mBEEF predicts that Pb_Ag in Ca2AgAl7 (P4mm, no. 99) (site fraction 1/4) has an electronic density of states near the Fermi level (within about 0.4 eV) of 0.239 states/eV per atom. r2SCAN gives Mn2IrSi (F-43m, no. 216) (remark: doubtful) an electronic density of states near the Fermi level (within about 0.4 eV) of 0.554 states/eV per atom, a spin polarization ratio near the Fermi energy of 98.50 % and a max. atomic spin moment m_s of 3.377 Bohr magnetons. PBEsol predicts that Ti_Mn in MnFePt3Ni3 (P-4m2, no. 115) (site fraction 1/4) has an electronic density of states near the Fermi level (within about 0.4 eV) of 0.774 states/eV per atom, a spin polarization ratio near the Fermi energy of -18.57 %, a net μ_spin per cell of 34.22 Bohr magnetons and a max. atomic spin moment m_s of 3.640 Bohr magnetons. r2SCAN+SOC predicts that a neutral Pd vacancy in PtPd2Cu9 (P4/mmm) (48-atom cell) has an electronic density of states near the Fermi level (within about 0.4 eV) of 0.377 states/eV per atom.